Simulation summary

According to r²SCAN, Mg2SeTe in No. 166 (-0.5% uniaxial strain along [1-100]) has a mean lateral strain ε_lat of 0.112 %. According to HSE, TaRhNi4 in No. 216 (+0.75% biaxial strain in the (001) plane) has a computed band gap of 0.00 eV. According to mBEEF, SrCaAl2 in Amm2 (remark: doubtful: it relaxed to a cell whose proportions differ from the given one's by over 8%) has a DOS within ~0.2 eV of EF of 0.559 states/eV per atom and a mean Fermi velocity ⟨vF⟩ of 4.955 10⁵ m/s. At the GW (G₀W₀@r2SCAN) level, Sb3O4Br in No. 123 shows a computed band gap of 1.35 eV.